Computed values

r2SCAN+rVV10 shifted to the HSE06 gap run on Rb3La2BiSe6 (space group C2/m) finished: index of refraction at 589 nm for light polarized perpendicular to the ab-plane = 2.46, refractive index nb at 589 nm = 2.69, refractive index along the a axis at 589 nm = 2.69
r2SCAN+rVV10 shifted to the HSE06 gap run on C₃H₆KNO₅ (space group No. 14) finished: 589 nm refractive index for polarization 11° off the c-axis = 1.55, refractive index nb at 589 nm = 1.59, refractive index at 589 nm for light polarized at 26° to a = 1.63
r2SCAN shifted to the HSE06 gap run on Pu₂ZnBa₃O₉ (space group No. 164) finished: ordinary refractive index at 589 nm = 2.19, refractive index for 589 nm light polarised parallel to the c-axis = 2.23
r2SCAN+U shifted to the HSE06 gap run on AgNiP4O12 (space group C2/c) finished: refractive index at 589 nm for light polarized at 15° to a = 1.67, refractive index nb at 589 nm = 1.84, 589 nm refractive index for polarization 12° off the c-axis = 1.87
r2SCAN shifted to the HSE06 gap run on RaSnB₂O₆ (space group No. 148) finished: ordinary refractive index at 589 nm = 1.75, refractive index for 589 nm light polarised parallel to the c-axis = 1.69
r2SCAN shifted to the HSE06 gap run on CrAlZnS₄ (space group No. 74) finished: refractive index along the a axis at 589 nm = 2.73, refractive index nb at 589 nm = 2.78, refractive index for 589 nm light polarised parallel to the c-axis = 2.73
r2SCAN+rVV10 shifted to the HSE06 gap run on TcKH₂F₈ (space group No. 2) finished: 589 nm refractive index for polarization 31° off the c-axis = 1.52, refractive index at 589 nm for light polarized at 51° to a = 1.64, real part of the refractive index at 589 nm with the electric field 26° off the b axis = 1.76
r2SCAN shifted to the HSE06 gap run on MgAs2Se4 (space group C2/m) finished: index of refraction at 589 nm approximately perpendicular to the bc-plane = 4.23, 589 nm refractive index for polarization 3° off the c-axis = 5.34, refractive index nb at 589 nm = 5.88
r2SCAN+rVV10 shifted to the HSE06 gap run on PuHIBr (space group No. 160) finished: ordinary refractive index at 589 nm = 2.20, refractive index for 589 nm light polarised parallel to the c-axis = 2.11
r2SCAN shifted to the HSE06 gap run on AmRbCs₂F₆ (space group No. 166) finished: ordinary refractive index at 589 nm = 1.45, refractive index for 589 nm light polarised parallel to the c-axis = 1.44
r2SCAN+U shifted to the HSE06 gap run on Fe7Ti3O15 (space group Cc) finished: refractive index nb at 589 nm = 2.51, index of refraction at 589 nm approximately perpendicular to the bc-plane = 2.51, 589 nm refractive index for polarization 3° off the c-axis = 2.63
r2SCAN shifted to the HSE06 gap run on Sc₂Ag₂Sr₃O₅S₂ (space group No. 139) finished: ordinary refractive index at 589 nm = 2.31, refractive index for 589 nm light polarised parallel to the c-axis = 2.35
r2SCAN shifted to the HSE06 gap + SOC run on BiCa₃P (space group No. 15) finished: refractive index nb at 589 nm = 3.91, refractive index at 589 nm for light polarized at 35° to a = 3.95, 589 nm refractive index for polarization 54° off the c-axis = 4.17
r2SCAN+rVV10 shifted to the HSE06 gap run on C13H18BrNO (space group P21) finished: refractive index nb at 589 nm = 1.66, refractive index at 589 nm for light polarized at 34° to a = 1.70, 589 nm refractive index for polarization 41° off the c-axis = 1.80
r2SCAN+rVV10 shifted to the HSE06 gap run on C₆H₈MnN₂O₄S (space group No. 63) finished: refractive index along the a axis at 589 nm = 1.86, refractive index nb at 589 nm = 1.73, refractive index for 589 nm light polarised parallel to the c-axis = 1.89
r2SCAN+rVV10 shifted to the HSE06 gap run on Fr3MnH5 (space group I4/mcm) finished: ordinary refractive index at 589 nm = 1.90, refractive index for 589 nm light polarised parallel to the c-axis = 1.92